Calculated properties

| formula | system | theory | remark | stable charge with the Fermi level at the VBM of amorphous InGaZn4O7 [e] | stable charge with the Fermi level at the CBM of amorphous InGaZn4O7 [e] |
|---|---|---|---|---|---|
| interstitial O near the interface of amorphous HfO2 on amorphous InGaZn4O7 | 0.5 Å into the amorphous InGaZn4O7 from interface 1, bonded to 2 O at charge +2, bonded to 2 Hf + 1 Zn at charge -2 | HSE06 | one site in one model; shallow levels aren't counted; includes a wider rearrangement of the stack; the defect moves or rebonds away from this site; its depth differs with its charge | 2 | -2 |